1. bixbyite yttrium(III) oxide, Sn_{Y}, charge 0, spin 1/2, on the Y site with 6 O at a mean 2.28 Å, about S6 symmetry, nucleus: Y with 6 O at 2.25 to 2.33 Å, 3.51 Å from the atom with the most spin, mean of 6 alike: HSE06 (remark: this charge is never the stable one; the isotropic part lacks core polarization) isotropic part of the ⁸⁹Y hyperfine tensor -2.68 MHz, anisotropic ⁸⁹Y hyperfine parameter b (A∥ = a + 2b) -0.11 MHz